Computed values

formula; symmetry; functional; polycrystalline longitudinal sound velocity [km s⁻¹]; polycrystalline shear wave velocity [km s⁻¹]; elastic Debye temperature θ_D [K]
HfAuAl; No. 216; PET-OMat-S (machine-learned potential); 4.244; 2.142; 260.6